DFT results

Formula	Method	Result	experimental value
cubic thallium iodide	r2SCAN+D4	cell parameter a 4.245 Å	a = 4.2 Å (CsCl type, 298 K)
Fe2P-type Pt₂Ge	DFT (r2SCAN)	ΔEf -0.36 eV/atom	-